DFT results

Compound	Space group	Case	Functional	Remark	Result
Ti2Al	P63/mmc, #194	-	LAK	-	density of states within about 0.2 eV of the Fermi energy 0.977 states/eV per atom
HfCu5Al4	P4/mmm, #123	-	SevenNet-0 (machine-learned potential)	doubtful: it relaxed to a cell whose proportions differ from the given one's by over 8%	elastic stiffness coefficient c11 113.0 GPa; elastic stiffness coefficient c12 125.0 GPa; elastic stiffness coefficient c13 118.3 GPa; elastic stiffness coefficient c33 193.9 GPa; elastic stiffness coefficient c44 42.88 GPa
ZrTaSe4	C2/m, #12	-	r2SCAN+D3(BJ)	-	density of states within about 0.4 eV of the Fermi energy 0.361 states/eV per atom; maximum zone-centre phonon frequency ω_max of the modelled cell 285.0 cm⁻¹
Ga4TeSeS2	Cm	-	PET-OMAD-S+D3(BJ) (machine-learned potential)	-	V/N 23.2 Å³/atom
In6PSb2As3	C2, #5	-	PBEsol	-	K_0 52 GPa
Lu2C3N6	C2/m, #12	on the lattice of Y2C3N6	r²SCAN	-	average distance from each atom to its closest neighbor 1.428 Å; mean distance between the lutetium site and the 7 closest atoms 2.426 Å
MgSnPBi	I212121, #24	-	r²SCAN	-	K_0 45 GPa
CsK2InCl6	R3, #146	-	PBEsol	-	K_0 16 GPa
MoNb2S6	R-3	-	rVV10+SOC	-	density of states within about 0.2 eV of the Fermi energy 0.576 states/eV per atom
Hg2Cd4TeSSe4	Cm, #8	-	r²SCAN	-	average bond length from S to its 4 closest atoms 2.576 Å; average bond length from Te to its 4 closest atoms 2.798 Å
InGa3As3N	Pm, #6	+3.6% uniaxial strain along [001]	r2SCAN+D3(BJ)-ATM	-	E_strained − E_unstrained 10.41 meV per atom; axial stress under uniaxial loading (tensile positive) 4.520 GPa
ordered As2Se1.5Te1.5	Cm, #8	-3% biaxial strain in the (100) plane	rVV10	-	E_strained − E_unstrained 14.05 meV per atom; average in-plane stress (tensile positive) -2.913 GPa
NaLiCuPS4	I-4, #82	-	r2SCAN+D3(BJ)	-	static dielectric constant 8.2
spinel CdAl2O4	Fd-3m, #227	-	r2SCAN+D3(BJ)	without LO-TO splitting	maximum zone-center phonon frequency (no LO-TO splitting) 799 cm⁻¹
In2AsN	P4/mmm, #123	at 4 GPa	r2SCAN+SOC	-	computed E_g 0.00 eV
Pt3Au2	P-3m1, #164	+2% biaxial strain in the (11-20) plane	HSE06	-	V/N 16.4 Å³/atom